Simulation summary

A slab cut parallel to the (010) plane of Y6N5F (~10 Å thick ({110} of the parent cubic lattice)) was studied in HSE06, where its calculated bandgap equals 0.00 eV. CoVS3 (P2_1/m, monoclinic) was studied in r2SCAN, where its unit-cell parameter a equals 5.954 Å, its unit-cell edge length b equals 3.282 Å, its c-axis lattice parameter equals 8.031 Å, its ρ equals 4.527 g/cc, its avg. NN distance rNN equals 2.255 Å and its cell angle beta (conventional cell) equals 105.6 °. Within r²SCAN50, a neutral native Ga interstitial (Ga_i) in ScGa3Al2N6 (R3, rhombohedral) (48-atom host supercell) (remark: doubtful) is found to have a calculated maximum gap around the Fermi energy of 2.715 eV. Within r2SCAN, Ta2IrAl3 (P6_3/mmc, hexagonal) is found to have a unit-cell parameter a of 5.130 Å and a c-axis lattice parameter of 8.028 Å. Within PET-OMat-S (machine-learned potential), Ru-site Re (ReRu) in Na4RuH6 (R-3c, rhombohedral) (substituted fraction x = 1/4) is found to have a ΔE_sub of 1.79 eV. The (110) surface of Ni2PtF8 (C2/m) (10.8 Å film) was studied in PBEsol (remark: not the ground state), where its E_vac − E_VBM equals 6.56 eV. Within HSE06, Se-site As (AsSe) (3-fold site) in RbTlCdSe2 (C2/m, monoclinic) (substituted fraction x = 1/12) is found to have a ΔE_sub of 2.14 eV. Within PBEsol, YCu3Ga2 (P63/mmc) is found to have a lowest q = 0 optical phonon frequency ν_opt (minus sign if imaginary) of 50.84 1/cm. Within HSE06@PBE, RbK3Sn2I12 (P1) is found to have a calculated bandgap of 1.56 eV. K2Cd2F2BrCl3 (Pm, monoclinic) was studied in SevenNet-0+D3(BJ) (machine-learned potential), where its cell volume per atom equals 26.8 Å^3/atom. Sc4SiGe3O14 (P1, triclinic) was studied in r2SCAN, where its cell volume per atom equals 12.1 Å^3/atom. A neutral native Au interstitial (Au_i) in Zr4Au3In (P4/mmm, tetragonal) (32 atoms per supercell, pure elements as reference) was studied in r²SCAN+SOC (remark: doubtful: it includes the strain energy of another functional's geometry), where its E_form equals 1.48 eV.